With rev-vdW-DF2, we obtain for atomically adsorbed fluorine on C-covered Al₃Ta(110) (Al-terminated, initial C coverage 8.6 per nm²) (slab area 1.4 × 10⁻¹⁴ cm² per cell) (remark: the surface itself rearranges; the layer rearranges into a lower form than its reference; an adsorbed state may be short-lived; the layer has a lower arrangement that the search missed; may include a further rebuilding of the surface) a shortest F-Al distance (adsorbate F, surface Al) of 1.88 angstrom.